Computed values

r2SCAN run on cubic Y-Al compound YAl (Pm3̄m) finished: lattice constant a = 3.599 Å [measured: a = 3.754 Å (CsCl type, 298 K)]